Calculated properties

When an O vacancy near the interface of GeO2 on Ge(111) (4.7 Å into the amorphous GeO2 from interface 1, at a site bonded to 2 Ge, Fermi level at the VBM of Ge, against O2 molecules) is calculated with DFT (r2SCAN) (remark: one site in one model; not checked against measurements), the ΔHf (q = +2) is 5.28 eV, the ΔHf (q = +1) is 4.87 eV and the ΔHf (q = 0) is 3.10 eV.
We ran PBEsol on r2SCAN+rVV10 geometries on a perovskite BaZrO3 supercell of 8 formula units with 1 O replaced by N and another 1 by F (lowest arrangement found, stress-free, space group Pmm2, pseudocubic axes a ≤ b ≤ c) (remark: this method missed its lab check; its symmetry isn't settled) and found that its optical dielectric constant ε_opt (E ∥ a) is 4.94, its ε^∞_bb is 4.95 and its ε∞ (E ∥ c) is 4.97.
When the reaction [Mg(C5H7O2)(H2O)4]⁺(aq) ⇌ [Mg(C5H7O2)(OH)(H2O)3](aq) + H⁺(aq) (ligand, in any protonation state: acetylacetonate) is calculated with ωB97M-V/SMD//B3LYP-D4 with no outer waters and a literature proton hydration energy (remark: this method missed its lab check; the method's mean absolute error on like measurements is 4.1 log units), the acid dissociation exponent at 25 °C is 12.4 and the ΔrG° at 25 °C is 70.9 kJ mol⁻¹.
We ran r2SCAN on r2SCAN+rVV10 geometries on a C atom (in CH2Al; bonded to 2 H and Al) of the adsorbed product of the step O-AlMe2* → O-Al(CH2)* + CH4 (earlier: AlMe3 monomer binds at O-H and loses Me as CH4) on hydroxylated α-Al2O3(0001) slab carrying 15.3 bridging OH groups per square nanometer of surface (coverage 0.73 per nm²) (remark: the product may have lower forms) and found that its net Bader charge of the carbon atom in the ground state is -1.25 e, its final-state Bader charge of C, including the core-hole charge is -1.55 e and its change in adsorbate Bader electron population from the ground state to the core-hole state (overestimates electron transfer) is 0.20.
When a wurtzite-phase Al0.67Sc0.33N (0001) layer between two grounded Ti-terminated TiN (111) contacts (8 cation planes thick, ordered alloy with zigzag chains of the rarer cation, rock-salt TiN strained to fit the film, abrupt single-domain model, polarized from bottom to top, with one added H atom in the top electrode, one per 55 Å², neutral cell) is calculated with r2SCAN+rVV10 (remark: not checked against measurements; the electrode is strained by up to 5.6%), the dNN(H–Ti) for the added H, after relaxation is 1.69 Å and the dNN(H–N) for the added H, after relaxation is 1.89 Å.
When the gas-phase dissociative electron attachment e⁻ + CoCp(C2Me2) → Co(C2Me2) + Cp⁻ (C2Me2: 2-butyne) is calculated with PBE0-D3(BJ)//ωB97X-D3(BJ) (remark: not checked against measurements; a ground state's spin is unsure), the thermochemical threshold at 0 K is 2.30 eV.
When the gas-phase dissociation MnCp(CO)(CNMe) → MnCp(CO) + CNMe (CNMe: methyl isocyanide) is calculated with PBE0-D3(BJ)//ωB97X-D3(BJ) (remark: not checked against measurements; a ground state's spin is unsure), the ΔE_diss(0 K) is 1.14 eV.
We ran PBEsol on rescaled r2SCAN geometries on one additional Br atom incorporated in an amorphous Ta2N matrix (in one cell, at the most stable site, with nearby atoms Ta 2.64, Ta 2.66, Ta 2.73, Ta 2.77, Ta 2.90, Ta 3.29, Ta 3.29 Å away, without zero-point energy) (remark: not checked against measurements; a site's energy may be too low, if the glass itself settled; a most stable site has a host atom moved to another place, and a lower one may have been missed; a learned potential made the glass) and found that its solution energy E_sol at the lowest-energy site (per atom, referenced to Br2 gas) is -0.30 eV.
When the breaking of the Si–O bond of Si(CH3)2–O by H3PO4 in aqueous solution, in the Si(CH3)2O(SiH2O)2 ring representing a low-k organosilicate (3 further explicit waters, etchant at 1 mol/L, direct path with no adduct) is calculated with ωB97M-V/SMD//B3LYP-D4 (remark: this method missed its lab check), the ΔG‡ at 25 °C (maximum rise in G from the reactants or any prior minimum) is 98.5 kJ mol⁻¹, the base-10 logarithm of the per-bond Eyring rate in s⁻¹ at 25 °C and an etchant concentration of 1 mol L⁻¹ is -4.5 and the common logarithm of the per-bond second-order rate constant k2 in L mol⁻¹ s⁻¹ (Eyring theory, 25 °C, infinite dilution) is -4.5.
We ran B2GP-PLYP-D3(BJ)//ωB97X-D3(BJ) on the gas-phase dissociative electron attachment e⁻ + IrCp(vtms) → Ir(vtms)⁻ + Cp (vtms: vinyltrimethylsilane) (remark: not checked against measurements) and found that its thermochemical threshold at 0 K is 3.39 eV.
When a C atom (bonded to 3 H and N; one of 2 alike) of intact adsorbed 1,3-dimethylimidazol-2-ylidene on SiO2 (amorphous, 4.1 surface F per nm²) (coverage 0.69 per nm²) is calculated with HSE06 ΔSCF on r2SCAN+rVV10 geometries (remark: its lab check passed, but had no case like this; one small patch, and a learned potential made the glass; the surface is metastable, as it has a lower form), the C 1s binding energy (referenced to the vacuum level of the adsorbate-free surface, calibrated to one measured line) is 292.35 eV.
When a surface Al atom (bonded to H and 9 Al; level with the adsorbate-free surface's top heavy atom) beside the adsorbed product of the step B2H6 → H* + B2H5* (B2H6 dissociates at its B-H bond) on bare Al(111) (coverage 0.91 per nm²) is calculated with r2SCAN ΔSCF on r2SCAN+rVV10 geometries (remark: its lab check passed, but had no case like this; the product may have lower forms), the Al 2p3/2 binding energy (referenced to the Fermi level, calibrated to one measured line) is 72.75 eV, the XPS chemical shift of Al 2p3/2 from the substrate component is 0.10 eV, the initial-state Al 2p3/2 chemical shift referenced to the substrate signal is 0.19 eV and the final-state relaxation term in BE(Al 2p3/2) − BE(substrate Al 2p3/2) is -0.09 eV.